Zr4CuAl (I422) by r2SCAN → mass density 6.32 g cm⁻³, formation energy with respect to competing phases 28 meV per atom, cohesive energy E_c 5.28 eV per atom, density of states at the Fermi energy 0.68 per eV per atom
barium digermanate (P2_1/c) by r2SCANh → static dielectric constant κ 9.4